Within EAM (force field), orthorhombic Ti$_4$Cu$_2$AlPt$_3$ (space group Amm2, no. 38) is found to have a volume of 15.3 Å³/atom. Within DFT (PBEsol), WCo2Ni (space group P4/mmm) is found to have a volume of 11.3 Å³/atom.